rev-vdW-DF2 run on α-cristobalite SiO2(101) with 4.9 single silanols per nm², band of the O-H stretch of OH bonded to Si (one mode per cell) at the reacting site after the step O-MoOCl3* + H2S → O-MoOCl2(SH)* + HCl (earlier: MoOCl4 binds at O-H and loses Cl as HCl), 1.6 nm² cell (remark: such values missed their lab check in r2SCAN+rVV10; the product may have lower forms) finished: ω_harm = 3681 1/cm